DFT results

When Ca₃SbP in Pm3̄m is calculated with r2SCAN+rVV10, the magnetic moment is 0.0 μB/atom. We ran Boltzmann equation in r2SCAN, with Ge's mass set to 28.1 on Cr4GeS8 in F-43m (temperature: 300, mass of: Ge, mass: 28.1) (remark: without scattering by spins) and found that its r2SCAN lattice thermal conductivity κ_lat in the b direction at 300 K from the Boltzmann transport equation with one element's mass altered is 12.71 W/(m K) and its r²SCAN Boltzmann transport lattice thermal conductivity κ_lat along c at 300 K with an artificial mass for one element is 12.71 W/(m K). We ran TASK on AgRhS₂ in R3m and found that its computed band gap is 1.0 eV. We ran r2SCAN+rVV10 on BiSb₃O₉ in P2₁/m and found that its shear modulus is 85 GPa and its E is 214 GPa. When GaSbSe3 in Pnma is calculated with HSE06+D3, the volume is 24 Å³ per atom. When the (116) surface plane of chalcopyrite ZnGeSb₂ is calculated with PBEsol, the surface energy per unit area is 0.6 J m⁻². When Ca₆HfO₈ in Fm3̄m is calculated with HSE06, the computed band gap is 5.8 eV. When the (113) surface plane of BaAg₃Al₅ in Cmcm is calculated with PBEsol, the surface energy per unit area is 0.9 J m⁻². We ran r2SCAN on Nb₄V₂Si₅ in Ibam and found that its ρ(300 K) for 8 nm × 8 nm wire (r2SCAN, SOC-corrected where applicable) is 71.0 micro-ohm cm, its electron Drude lifetime τ_D at T = 300 K from r2SCAN, with spin–orbit correction if any is 8.1 fs, its ρ_ph(77 K) from Ziman's formula (r2SCAN, with any SOC correction) is 9.14 micro-ohm cm, its Drude plasma energy at the r2SCAN level, with any correction for the spin-orbit interaction is 2.71 eV, its temperature coefficient of the phonon-limited resistivity at 300 K (r2SCAN, with any spin-orbit correction) is 0.389 % per K and its ratio of the resistivity along the least conductive direction to that along the most conductive is 2.57. We ran revTPSS on FeCo5Ga2 in P4/mmm and found that its largest atom-resolved magnetic moment is 2.76 μ_B, its volume magnetization μ_0M is 1.21 T, its abs(P(E_F)) is 39 % and its energy by which FM order is favored over the best competing order is 81 meV per magnetic atom. When CdSe in P6₃mc is calculated with Boltzmann equation in the hybrid HSE06, the off-diagonal fraction κ_OD/κ_L at 300 K from phonon Boltzmann transport at the HSE06 level is 3.84 %, the lattice thermal conductivity anisotropy ratio κ_max/κ_min at 300 K (BTE, HSE06) is 1.14, the smallest principal value of the lattice thermal conductivity tensor at 300 K (HSE06) is 6.63 W/(m K), the mean frequency-normalised phonon linewidth at 300 K from HSE06 Boltzmann transport is 2.85 % and the average lattice thermal conductivity at 300 K from the Boltzmann transport equation (HSE06) is 7.25 W/(m K). Experiment gives CdSe (wurtzite, P63mc) a thermal conductivity of 9 W/(m K) (300 K). When In₃AsS₂ in Immm is calculated with r2SCAN+rVV10, the magnetic moment is 0.0 μB/atom. We ran r2SCAN+rVV10 on Tl₃NbS₄ in I4̄3m and found that its density is 6.22 g/cm^3, its E_hull (compound itself excluded from the hull) is -38 meV per atom and its cohesive energy is 4.04 eV atom⁻¹. We ran HSE06 on Ba₃SnN in P2₁/c (temperature: 300) (remark: k-mesh untested) and found that its lattice contribution to the thermal conductivity at 300 K, maximum over all directions (Boltzmann transport, HSE06) is 1.02 W/(m K), its κ_L,avg (300 K, isotopically pure, BTE, HSE06) is 0.83 W/(m K), its a-axis lattice thermal conductivity at 300 K (BTE, HSE06) is 0.74 W/(m K), its κ_L along b at 300 K (BTE, HSE06) is 0.77 W/(m K) and its HSE06 κ_ph(300 K) along the crystallographic c axis from the Peierls–Boltzmann equation is 0.97 W/(m K). We ran r2SCAN on NiNb₃S₆ in P6₃22 and found that its bulk modulus B_0 is 88 GPa. We ran Boltzmann equation in r2SCAN on chalcopyrite-type CuPN₂ and found that its wave-like tunneling fraction of the lattice thermal conductivity at 300 K from the Boltzmann transport equation with r2SCAN is 2.14 %, its anisotropy factor κ_lat(max)/κ_lat(min) at T = 300 K from the BTE with the r2SCAN meta-GGA is 1.22, its κ_lat along the lowest-conductivity axis (T = 300 K, BTE, r²SCAN) is 14.03 W/(m K), its ⟨Γ/ω⟩ (phonon BTE, r2SCAN, 300 K) is 2.36 % and its average lattice thermal conductivity at 300 K (r2SCAN) is 15.1 W/(m K). When CsCd in P1̄ is calculated with r2SCAN+rVV10, the formation energy per atom is 0.0 eV atom⁻¹. When Na₃TeF in Pm3̄m is calculated with strained cells' levels (r2SCAN, without spin-orbit coupling), the hole deformation potential is 2.7 eV. We ran r2SCAN+rVV10 on ZnBe₂Se₃ in Cmc2₁ and found that its computed Kane energy at the minimum direct band gap is 8.68 eV. When TbZnAl in P6₃/mmc is calculated with Meep, on r2SCAN, the extinction ratio of the wire grid at 365 nm is 30.9 dB and the wire-grid transmittance T at λ = 365 nm is 65 %. We ran r2SCAN on NbSe₅ in Cmcm and found that its ratio of the second-largest to the largest principal plasma energy is 0.86, its flat-surface absorptance averaged over the solar spectrum is 56 %, its luminous transmittance in daylight (10 nm film) is 53 %, its plasmonic figure of merit −ε′/ε″ at 633 nm is 0.00, its reflectance R at λ = 633 nm is 41 % and its difference in reflectivity between polarization directions at a wavelength of 633 nm is 23 points. We ran r2SCAN+U, harmonic on BiCu₃Co₄O₁₂ in Im3̄ and found that its minimum Γ-point optical phonon frequency using r2SCAN with a Hubbard U correction (imaginary modes negative) is 87 cm-1, its highest zone-centre mode frequency from r²SCAN+U, neglecting LO–TO splitting is 683 cm-1, its wavenumber of the softest cell-doubling mode from r²SCAN+U (negative when imaginary) is 76 cm-1, its frequency of the most unstable phonon mode from r²SCAN+U (negative, or 0 if all modes are stable) is 0 cm-1, its maximum phonon frequency ω_max calculated with r²SCAN+U is 690 cm-1 and its average vibrational frequency from r2SCAN with a Hubbard U correction is 407 cm-1. When InVO₄ in Cmcm is calculated with r2SCAN, the high-frequency relative permittivity is 3.86, the wavenumber of the lowest optical phonon at the Γ point is 108 cm-1 and the top of the phonon spectrum at Γ with the LO–TO correction applied is 1008 cm-1. We ran r2SCAN+U on CuNiV₄O₁₂ in C2 (remark: without scattering by spins) and found that its lattice thermal conductivity along the a axis at 300 K from the Boltzmann transport equation with r2SCAN+U is 2.04 W/(m K), its lattice thermal conductivity along the b axis at 300 K (BTE, r2SCAN+U) is 2.09 W/(m K), its phonon thermal conductivity in the c direction at 300 K from the BTE with r2SCAN+U force constants is 2.74 W/(m K), its phonon thermal conductivity κ_ph in the direction where it is highest, from the Boltzmann equation with r2SCAN+U at 300 K is 2.80 W/(m K) and its r2SCAN+U BTE mean phonon thermal conductivity at 300 K neglecting phonon-isotope scattering is 2.20 W/(m K).